## CoAl (Pm3̄m), pure shear stress on the (001) plane in the [100] direction
r²SCAN results
remark: run without spin, though a magnetic state lies lower at the highest stress
stored elastic energy under 1.4% shear deformation: 1.1 meV per atom
stored elastic energy under 3.5% shear deformation: 7.0 meV per atom
stored elastic energy under 7% shear deformation: 28.0 meV per atom
stored elastic energy under 10.5% shear deformation: 62.4 meV per atom
stored elastic energy under 14% shear deformation: 109.0 meV per atom
stored elastic energy under 17.5% shear deformation: 166.6 meV per atom